First-principles data

r2SCAN+rVV10 predicts that a surface Ta atom (bonded to H and 10 Ta, and to C and Al of the adsorbate; 0.1 Å above the adsorbate-free surface's top heavy atom; one of 2 alike) beside the adsorbed product of the step AlMe2* → AlMe* + Me* (earlier: AlMe3 monomer dissociates at its bond to Me) on Ta(110) (clean surface) (coverage 0.81 per nm²) (remark: the product may have lower forms) has a tantalum–hydrogen bond length of 2.19 angstrom, a minimum Ta–Ta bond length of 2.81 angstrom, a length of the longest tantalum–tantalum bond of 3.41 angstrom, a Ta(surface)-C(adsorbate) bond distance of 2.46 angstrom and a Ta(surface)-Al(adsorbate) bond distance of 2.77 angstrom.